Calculated properties

AlAs, Sn migration by the vacancy mechanism, zinc-blende, on Al's site, paired with a vacancy of Al, charge -2 by hybrid DFT (HSE06) (remark: this method missed its lab check) -> migration barrier (in all three dimensions) 1.97 eV
CaPdBN in P4/nmm, #129, Ca$_{i}$ migration, path: the easiest by r²SCAN on a learned potential's paths -> migration barrier 1.01 eV
HfO2 in P21/c, Pd migration by the interstitial mechanism, monoclinic, charge +2 by hybrid DFT (HSE06) -> migration barrier (within the (1 0 0) plane) 3.81 eV
ferroelectric LiNbO$_{3}$, Li vacancy (V$_{Li}$) diffusion, ion charge: 1, path: the easiest by r²SCAN on a learned potential's paths -> migration barrier 1.29 eV
GaP in F-43m, H migration by the interstitial mechanism, zinc-blende, charge +1 by DFT (r2SCAN) -> migration barrier (in all three dimensions) 0.77 eV
Y$_{2}$O$_{3}$, Ni$_{i}$ migration, bixbyite, q=+2, unpaired electrons: 2 by RPA+ on HSE06's orbitals (remark: this method missed its lab check) -> migration barrier (in all three dimensions) 1.24 eV
BAs, Ge migration by the interstitial mechanism, zinc-blende, charge 0 by hybrid DFT (HSE06) (remark: this method missed its lab check) -> migration barrier (in all three dimensions) 2.03 eV
Sr$_{6}$ZrO$_{8}$ in Fm$\bar{3}$m, #225, O vacancy (V$_{O}$) diffusion, ion charge: -2, path: the easiest by r²SCAN on a learned potential's paths -> migration barrier 2.13 eV
ZnS in F-43m, Li migration by the interstitial mechanism, zinc-blende, charge +1 by DFT (r2SCAN) -> migration barrier (in all three dimensions) 0.59 eV
Al in Fm$\bar{3}$m, #225, vacancy-assisted diffusion of substitutional Sn on Al sites, fcc by DFT (r2SCAN) -> migration barrier (in all three dimensions) 0.89 eV, top of the highest hop in which the guest moves 0.44 eV, activation energy of diffusion 1.38 eV, vacancy formation energy 0.79 eV, solute-vacancy binding energy (positive if they attract) 0.30 eV [experiment: Al (phase not stated): activation energy of diffusion 28.5 kcal/mol (polycrystal, for Sn, 673 to 873 K, radioactive tracer)]
La$_{2}$O$_{3}$, N$_{i}$ migration, hexagonal, q=+3 by RPA+ on r²SCAN's orbitals (remark: this method missed its lab check) -> migration barrier (within the (0 0 1) plane) 0.49 eV
ordered InSb$_{0.75}$As$_{0.25}$ in P$\bar{4}$3m, #215, In$_{i}$ migration, path: the easiest by r²SCAN+rVV10 on a learned potential's paths -> migration barrier 0.82 eV